Rh10CrV (space group Cm, No. 8) was studied in GAM (remark: doubtful: it includes the strain energy of another functional's geometry), where its energy of mixing from CrRh5 and VRh5 in the P-62m structure equals -1.669 meV/atom.